Simulation summary

We ran TM on Ag3Au3In2 (space group C2) (remark: doubtful: it includes the strain energy of another functional's geometry) and found that its ΔH_mix relative to Ag₃In (I4/mmm) and Au₃In (I4/mmm) is -31.46 meV atom⁻¹.